DFT results

According to r2SCAN+rVV10, a neutral S monovacancy (site 2 of 2) in Pb7S4Se3 [C2/m, monoclinic] (42-atom cell, from the pure elements) has a formation enthalpy of 2.64 eV.

At the AM05 level, a neutral Zr vacancy (9-fold site) in ZrRuSi [Cc] (36-atom cell, from the pure elements) (remark: doubtful: it includes the strain energy of another functional's geometry) shows a formation enthalpy of 4.38 eV.